We ran HSE06 on r²SCAN geometries on an In atom (bonded to 6 O at 2.07 to 2.35 Å) in a-InGaO (In:Ga = 1:2) (defect-free, quenched sample 8) (remark: such values missed their lab check, which had only other elements; a learned potential made the glass; the sign means little, as η is near 1) and found that its nuclear quadrupole interaction constant C_Q(¹¹⁵In) is 249 MHz.